Simulation summary

Compound & Case & Method & Remark & avg. per-solute segregation energy (ref. ground-state site in bulk MoSi2, negative = attractive) [eV] \\
\hline
Cl at the asymmetric 60° grain boundary (-9 3 4)/(-5 -1 20) in C11b MoSi2 & lowest arrangement found, 3.32 solute atoms per nm² & r²SCAN & not checked against measurements; the solute changed the boundary's structure; a lower structure may exist & -8.01 \\